Calculated properties

Formula, Space group, System, Method, Remark, Result
orthorhombic NiCuAl, Imm2, "(010) facet, t_film = 5.0 Å", PBE, -, N(E) within ~0.2 eV of E_F 0.495 states/eV per atom
cubic Al2Ti, Fm-3m, "(111) facet, t_film = 17.8 Å", PBE, -, N(E) within ~0.2 eV of E_F 0.861 states/eV per atom
orthorhombic Mn2RuGe, Ama2, -, PBEsol, doubtful, N(E) within ~0.2 eV of E_F 0.526 states/eV per atom; spin polarization near E_F 81.31 %; highest spin moment of any atom 2.792 Bohr magnetons
NiAl, -, "slab model of the (110) surface, ~12 Å thick, outermost Al replaced by Sn", PBEsol, -, N(E) within ~0.2 eV of E_F 0.495 states/eV per atom
2H-TaS2, P63/mmc, "sheet, 4 layers", MS2, -, N(E) within ~0.2 eV of E_F 0.735 states/eV per atom
rhombohedral Ti4C3N, R-3m, -, PBE, -, N(E) within ~0.2 eV of E_F 0.203 states/eV per atom
LiGeSi, R3m, "(11-20) surface, 11.6 Å film", PBEsol+D3(BJ)+SOC, -, N(E) within ~0.2 eV of E_F 0.326 states/eV per atom
fcc Al, -, "(001) facet, t_film = 4.0 Å", MS2, -, N(E) within ~0.2 eV of E_F 0.517 states/eV per atom
Janus PtSSe, P3m1, -, LDA, doubtful, N(E) within ~0.2 eV of E_F 0.178 states/eV per atom
orthorhombic Ta2W, Fmmm, "(100) facet, t_film = 6.4 Å", LDA, -, N(E) within ~0.2 eV of E_F 1.482 states/eV per atom
orthorhombic TiPdSi2, Pmn21, "(100) facet, t_film = 7.8 Å", PBEsol, -, N(E) within ~0.2 eV of E_F 0.488 states/eV per atom
CuAl2-type Zr2Rh, -, "(101) facet, t_film = 8.4 Å", r²SCAN, -, N(E) within ~0.2 eV of E_F 1.159 states/eV per atom
L12 PtNi3, -, -, LDA, -, N(E) within ~0.2 eV of E_F 1.769 states/eV per atom; spin polarization near E_F -61.59 %; highest spin moment of any atom 0.650 Bohr magnetons
Ti, -, "slab model of the (0001) surface, ~9 Å thick, outermost Ti replaced by Ta", WC, -, N(E) within ~0.2 eV of E_F 1.790 states/eV per atom
trigonal AgNiSn2, P-3m1, -, PBE, -, N(E) within ~0.2 eV of E_F 0.447 states/eV per atom; average electron speed at the Fermi level 7.527 10⁵ m/s
B20 MnSi, P213, "(001) surface, 8.9 Å film", LDA, -, N(E) within ~0.2 eV of E_F 0.740 states/eV per atom; spin polarization near E_F -24.27 %; highest spin moment of any atom 2.506 Bohr magnetons
SnPbGe2, R3m, -, PBE, -, N(E) within ~0.2 eV of E_F 0.124 states/eV per atom
MnP-type RhGe, -, -, r2SCAN+SOC, -, N(E) within ~0.2 eV of E_F 0.413 states/eV per atom
LiAg, -, "(110) film, about 11 Å thick", r²SCAN, -, N(E) within ~0.2 eV of E_F 0.290 states/eV per atom
orthorhombic ScVGe4, F222, "(110) facet, t_film = 8.8 Å", PBE, -, N(E) within ~0.2 eV of E_F 0.717 states/eV per atom
tetragonal V3B2, P4/mbm, -, r²SCAN, -, N(E) within ~0.2 eV of E_F 0.331 states/eV per atom
rhombohedral Sn4As3, R-3m, "(10-11) facet, t_film = 3.6 Å", LDA, doubtful, N(E) within ~0.2 eV of E_F 0.366 states/eV per atom
trigonal PdNiAgIn2, P3m1, "(11-20) facet, t_film = 8.7 Å", PW91, doubtful, N(E) within ~0.2 eV of E_F 0.574 states/eV per atom
RuNiAl2, P4/mmm, "(110) surface, 4.2 Å film", r²SCAN, doubtful, N(E) within ~0.2 eV of E_F 0.637 states/eV per atom